Calculated properties

Crystal  Symmetry  System  Theory  Remark  Calculated energy gap [eV]  experiment
LaFeO3  P4/mbm  -  HSE  doubtful  1.4  -
LaSnO  P4/nmm  -  HSE  -  0.0  -
Ti3AlC2  P63/mmc  +3% shear strain between [1-100] and [0001]  r²SCAN  -  0.0  unstrained Ti3AlC2 (MAX phase, P63/mmc): band gap = 0 eV (a metal, no gap)
Hg3S5Zn2  R3m  -  rMS-RPBEl  -  0.3  -